First-principles data

hexagonal BaHgO2 (P-6m2) was studied in r2SCAN, where its formation energy from the elements equals -1.75 eV per atom.
Within r2SCAN+U, SrCo3O6 (C2) is found to have a formation energy from the elements of -1.62 eV per atom.
GdRu4Si4 (P4/nmm) was studied in PBE, where its formation energy from the elements equals -0.69 eV per atom.
Within r2SCAN, orthorhombic ScW3ReB5 (Cmcm) is found to have a formation energy from the elements of -0.52 eV per atom.
Within r2SCAN+U, orthorhombic LiNiVO4 (Cmcm) is found to have a formation energy from the elements of -2.12 eV per atom.
cubic MnFeRuSb (F-43m) was studied in r2SCAN, where its formation energy from the elements equals -0.03 eV per atom.
cubic TiMn3Co4 (Im-3m) was studied in r2SCAN, where its formation energy from the elements equals -0.28 eV per atom.
rhombohedral Sr7Fe2O10 (R-3m) was studied in r2SCAN+U, where its formation energy from the elements equals -2.67 eV per atom.
tetragonal La2In3 (P4/mbm) was studied in r2SCAN, where its formation energy from the elements equals -0.65 eV per atom.
rhombohedral TiTaB4 (R-3m) was studied in r2SCAN, where its formation energy from the elements equals -0.91 eV per atom.
tetragonal TlCoO2 (I-42d) was studied in r2SCAN+U, where its formation energy from the elements equals -0.93 eV per atom.
orthorhombic RbGd2CuSe4 (Cmcm) was studied in r2SCAN+rVV10, where its formation energy from the elements equals -1.74 eV per atom.
Within PBE, hexagonal Rb2SrSn4 (P6_3mc) (NSP calculation) is found to have a formation energy from the elements of -0.34 eV per atom.
Within r2SCAN+rVV10, monoclinic MnSnO4 (P2_1/c) is found to have a formation energy from the elements of -1.97 eV per atom.
Within PBEsol, LuY2Co (Pnma) is found to have a formation energy from the elements of -0.15 eV per atom.
Within HSE06, orthorhombic Na2CuTaSe4 (I222) is found to have a formation energy from the elements of -0.93 eV per atom.
Within r2SCAN+rVV10, PbIr2Se3 (P21) is found to have a formation energy from the elements of -0.26 eV per atom.
Gd4CBi2 (I4/mmm) was studied in r2SCAN, where its formation energy from the elements equals -0.81 eV per atom.
orthorhombic Y2AlSi2 (Immm) was studied in PBE, where its formation energy from the elements equals -0.74 eV per atom.
rhombohedral Na2Mn3Cl8 (R-3m) was studied in PBE, where its formation energy from the elements equals -1.34 eV per atom.
Within r2SCANh, hexagonal La3CdAlS7 (P6_3) is found to have a formation energy from the elements of -2.04 eV per atom.
Within r2SCAN, rhombohedral PdIrF6 (R-3) is found to have a formation energy from the elements of -1.59 eV per atom.
hexagonal Lu2SnC (P6_3/mmc) was studied in r2SCAN, where its formation energy from the elements equals -0.72 eV per atom.
Within r2SCAN, monoclinic Na2Li3(N3)5 (C2/m) is found to have a formation energy from the elements of -0.14 eV per atom.
Within r2SCAN, monoclinic Co3Ni2Pt (C2/m) is found to have a formation energy from the elements of -0.03 eV per atom.
EuW2Si2C (P4/mmm) was studied in r2SCAN, where its formation energy from the elements equals -0.33 eV per atom.
CoF4 (Cmce) was studied in r2SCAN+U, where its formation energy from the elements equals -1.68 eV per atom.
cubic Y4Pd3 (I-43d) was studied in PBEsol, where its formation energy from the elements equals -0.71 eV per atom.
As measured, CrN (Fm-3m) has a formation enthalpy of -125 kJ/mol (298 K). CrN (P-6m2) was studied in PBE, where its formation energy from the elements equals -0.50 eV per atom.
TaAu2 (Immm) was studied in r2SCAN, where its formation energy from the elements equals -0.06 eV per atom.
hexagonal Sc3NiAl3Ge2 (P-62m) was studied in r2SCAN, where its formation energy from the elements equals -0.79 eV per atom.
tetragonal TiNi8Ga (P4/m) was studied in r2SCAN+rVV10, where its formation energy from the elements equals -0.23 eV per atom.